Computed values

Q: What does DFT (r2SCAN) give for an interstitial N₂ in amorphous InGaZnO_x (In:Ga:Zn = 3:2:1) (mean of void-adjacent sites) (remark: a learned potential made the glass; not checked against measurements; a lower hop is often missed; one hop doesn't show how mobile it is)?
A: The smallest site-to-site hopping barrier of N₂ (one hop, charge 0) is 1.55 eV.